DFT results

Task: estimate the transition-state theory on r²SCAN+rVV10 result for the reaction Si-O + NH3 → Si-NH2 + H-O of one molecule with one Si-O bond in a-Hf<sub>2</sub>Si<sub>2</sub>O<sub>5</sub>N<sub>2</sub> (single representative site, bond length 1.59 Å, bond angle 129° at the leaving O, nearest neighbors 4 O for the attacked Si and 1 Si and 1 Hf for the leaving O) (remark: not checked against measurements; a learned potential made the glass; other bonds change too; the search is unsure in glasses with a metal; the highest of 2 saddles; a higher saddle may lie on the way; no tunnelling or back reaction).
Answer: decadic logarithm of the rate in s⁻¹, normalised per bond, with the dissolved molecules in equilibrium with 1 bar of gas at 400 °C -18.7 and decadic logarithm of the rate in s⁻¹, normalised per bond, with the dissolved molecules in equilibrium with 1 bar of gas at 900 °C -8.8